- beta-trisilicon tetranitride (P63/m), silicon antisite on the nitrogen site neighboring titanium on the silicon site, charge +2, spin 3/2, on the N site with 3 Si at a mean 1.74 Å, about Cs symmetry, nucleus: Si with 4 N at 1.73 to 1.74 Å, 4.85 Å from the atom with the most spin, mean of 2 alike: HSE06 hybrid DFT (remark: the ground state is unsure) spin density integrated over the atom's Voronoi cell 0.008 electrons, site-projected net spin of s character (PAW sphere) 0.002 electrons, p-orbital spin population in the atom's PAW sphere 0.004 electrons, d-orbital spin population in the atom's PAW sphere 0.001 electrons
- gallium monophosphide, oxygen on the phosphorus site neighboring zinc on the gallium site, charge -1, spin 1/2, about Cs symmetry, nucleus: P with 4 Ga at 2.36 to 2.37 Å, 6.0 Å from the atom with the most spin, mean of 2 alike: r²SCAN on HSE06 geometries (remark: this charge is never the stable one) spin density integrated over the atom's Voronoi cell 0.020 electrons
- 4H-carborundum, aluminum on the silicon site neighboring oxygen on the carbon site, 4H polytype, charge 0, spin 1/2, on the hexagonal site of C and the quasi-cubic site of Si, about C1 symmetry, nucleus: Si with 4 C at 1.87 to 1.89 Å, 2.9 Å from the atom with the most spin, the 3rd highest in isotropic coupling's size of 3 such: HSE06 hybrid DFT spin density integrated over the atom's Voronoi cell 0.031 electrons, site-projected net spin of s character (PAW sphere) 0.003 electrons, p-orbital spin population in the atom's PAW sphere 0.004 electrons, d-orbital spin population in the atom's PAW sphere 0.008 electrons
- hafnium(IV) oxide (Pca21), silicon on the hafnium site neighboring silicon on the hafnium site, charge -1, spin 1/2, about C1 symmetry, nucleus: Hf with 7 O at 2.05 to 2.68 Å, 3.24 Å from the atom with the most spin: PBEsol on HSE06 geometries (remark: this charge is never the stable one; the electron may be partly the host's own) spin density integrated over the atom's Voronoi cell 0.007 electrons
- antiferrodistortive strontium titanium trioxide, osmium on the titanium site, charge +3, spin 1/2, about C1 symmetry, nucleus: Ti with 6 O at 1.86 to 2.11 Å, 4.0 Å from the atom with the most spin, mean of 2 alike: DD-PBE0 on HSE06 geometries (remark: some of the distortion may be the host's own) spin density integrated over the atom's Voronoi cell 0.001 electrons
- elemental silicon, gold on a lattice site neighboring an interstitial lithium atom, charge 0, spin 1, about C3v symmetry, nucleus: Si with 4 Si at 2.36 Å, 5.95 Å from the atom with the most spin, mean of 6 alike: DD-PBE0 on HSE06 geometries (remark: the ground state is unsure) spin density integrated over the atom's Voronoi cell 0.033 electrons
- diamond-cubic Ge (Fd-3m), Au on Ge's site, at the measured lattice, charge -2, spin 1/2, about Cs symmetry, nucleus: Au with 4 Ge at 2.42 to 2.45 Å, part of the defect, 2.45 Å from the atom with the most spin: r²SCAN on HSE06 geometries (remark: sensitive to the k-mesh) spin density integrated over the atom's Voronoi cell 0.164 electrons
- rutile titanium(IV) oxide (P42/mnm), nickel on the titanium site, charge +2, spin 1, about Cs symmetry, nucleus: Ti with 6 O at 1.81 to 2.20 Å, 2.2 Å from the atom with the most spin: PBEsol on HSE06 geometries (remark: a lower, rearranged state exists; the ground state is unsure; not a gapped ground state in this method) spin density integrated over the atom's Voronoi cell -0.026 electrons
- hafnon (hafnium(IV) silicate), lanthanum on the hafnium site neighboring yttrium on the hafnium site, charge 0, spin 1, about C1 symmetry, nucleus: Y with 8 O at 2.19 to 2.60 Å, part of the defect, 5.77 Å from the atom with the most spin: HSE06 hybrid DFT (remark: the defect's images may have set the spin's place) spin density integrated over the atom's Voronoi cell -0.004 electrons, site-projected net spin of s character (PAW sphere) -0.002 electrons, p-orbital spin population in the atom's PAW sphere 0.001 electrons, d-orbital spin population in the atom's PAW sphere -0.006 electrons, f-projected spin magnetization within the atom's PAW sphere 0.002 electrons
- monoclinic zirconium(IV) oxide, carbon on the oxygen site neighboring hafnium on the zirconium site, charge -1, spin 1/2, on the O site with 4 Zr at a mean 2.21 Å, about C1 symmetry, nucleus: C with 3 Zr at 2.17 to 2.27 Å and 1 Hf at 2.23 Å, part of the defect and with the most spin: r²SCAN on HSE06 geometries (remark: this charge is never the stable one) spin density integrated over the atom's Voronoi cell 0.683 electrons
- α-aluminum(III) oxide, bismuth on the aluminum site, charge -1, spin 1/2, about C3 symmetry, nucleus: Bi with 3 O at 2.14 Å, part of the defect and with the most spin: PBEsol on HSE06 geometries spin density integrated over the atom's Voronoi cell 0.452 electrons
- ordered Hf0.5Zr0.5O2 (Pc), scandium on the hafnium site, polar orthorhombic phase, Hf and Zr in alternate (001) planes, charge 0, spin 1/2, about C1 symmetry, nucleus: O with 1 Hf at 2.02 Å, 1 Zr at 2.12 Å and 1 Sc at 2.16 Å, 2.69 Å from the atom with the most spin: r²SCAN on HSE06 geometries (remark: a lower, rearranged state exists) spin density integrated over the atom's Voronoi cell 0.066 electrons
- beta-gallium sesquioxide, magnesium on the gallium site neighboring silicon on the gallium site, charge +1, spin 1/2, on the Ga site with 4 O at a mean 1.84 Å and the Ga site with 6 O at a mean 2.00 Å, about C1 symmetry, nucleus: Si with 4 O at 1.64 to 1.66 Å, part of the defect, 4.48 Å from the atom with the most spin: PBEsol on HSE06 geometries spin density integrated over the atom's Voronoi cell 0.000 electrons
- magnesium monoxide, technetium on the magnesium site, charge +1, spin 1, about D4h symmetry, nucleus: Tc with 6 O at 2.05 to 2.12 Å, part of the defect and with the most spin: PBEsol on HSE06 geometries spin density integrated over the atom's Voronoi cell 1.537 electrons
- indium monophosphide, oxygen on the phosphorus site neighboring oxygen on the phosphorus site, charge +1, spin 1/2, about Cs symmetry, nucleus: P with 4 In at 2.56 Å, 6.53 Å from the atom with the most spin, mean of 2 alike: DD-PBE0 on HSE06 geometries (remark: this charge is never the stable one) spin density integrated over the atom's Voronoi cell 0.012 electrons
- tetragonal rutile tin(IV) oxide, gallium on the tin site neighboring zinc on the tin site, charge -2, spin 1/2, about Cs symmetry, nucleus: Sn with 6 O at 2.06 to 2.07 Å, 4.82 Å from the atom with the most spin, mean of 2 alike: HSE06 hybrid DFT spin density integrated over the atom's Voronoi cell 0.000 electrons
- cubic diamond (carbon), boron on a lattice site neighboring nitrogen on a lattice site, charge -1, spin 1/2, about Cs symmetry, nucleus: C with 4 C at 1.53 to 1.54 Å, 3.74 Å from the atom with the most spin, mean of 2 alike: r²SCAN on HSE06 geometries spin density integrated over the atom's Voronoi cell 0.010 electrons
- zinc-blende SiGe (F-43m), Co on Si's site, an ordered alloy, charge -2, spin 3/2, about Td symmetry, nucleus: Co with 4 Ge at 2.36 Å, part of the defect and with the most spin: DD-PBE0 on HSE06 geometries spin density integrated over the atom's Voronoi cell 2.104 electrons
- wurtzite ZnO (P63mc), Cu on Zn's site next to Na on Zn's site, charge -1, spin 1/2, about Cs symmetry, nucleus: Cu with 4 O at 1.86 to 2.00 Å, part of the defect and with the most spin: PBEsol on HSE06 geometries spin density integrated over the atom's Voronoi cell 0.579 electrons